First-principles data

crystal  system  functional  remark  result
gaseous HfCl4(thf)  name: tetrachloro(tetrahydrofuran)hafnium  r2SCAN-D4//ωB97X-D3(BJ)  not checked against measurements  IE_v 9.85 eV; AIE 9.40 eV; electron affinity (vertical) 0.32 eV; adiabatic electron affinity (AEA) 0.57 eV; anion vertical electron detachment energy (VEDE) 1.40 eV
cubic Dy2O3  W_i center  r2SCAN  -  Q_Bader(W), q = 0 0.62 e
Al in place of W at the WSi2(110) (tetragonal) / TiN(111) (Ti-terminated) coincidence interface  one impurity atom per 0.71 nm², near-coincidence match of 4:9 surface cells, in-plane rotation 0.2°, misfit accommodated by straining TiN 1.2% and 0.4%  PBEsol  the same calculation in r2SCAN missed its lab check; an idealized interface, with no sites tried inside the TiN; the conductor would break within itself first  change in Griffith work of interfacial separation per solute atom (Rice-Wang, negative if embrittling), solute on the WSi2 fracture surface -1.14 eV
amorphous InGaZnO_x (In/Ga/Zn molar ratio 1/1/2)  O atom (bonded to 1 Ga and 3 Zn at 1.87 to 2.07 Å), defect-free, melt-quenched sample 3  HSE06 on r2SCAN geometries  such values missed their lab check; a learned potential made the glass  oxygen-17 quadrupolar coupling C_Q -2.86 MHz